{"compound": "hexagonal-diamond Ge", "space_group": "#194", "system": "(11-20) face, 4.0 Å film, hydrogen-capped", "method": "HSEsol", "electron affinity (EA) [eV]": 2.45}